Mo$_2$GaC MAX phase, Ni$_{Mo}$, substituted fraction x = 1/16
functional: HSE06 hybrid DFT
density of electronic states g(E) within roughly 0.4 eV on either side of the Fermi level: 0.384 states/eV per atom